{"compound": "LaRhGe2", "space_group": "Cmcm", "method": "r2SCAN meta-GGA", "spread of the SC gap Δ(k) over the FS (r2SCAN, incl. any SOC correction) [%]": 34, "clean-limit London penetration depth (r2SCAN, with any spin-orbit correction) [nm]": 54, "clean-limit coherence length (r2SCAN, with any SOC correction) [nm]": 301, "λ⟨ω²⟩ (r2SCAN, with any SOC correction) [meV²]": 126, "α²F-weighted log-average phonon energy from r2SCAN, including any correction for SOC [meV]": 12.4}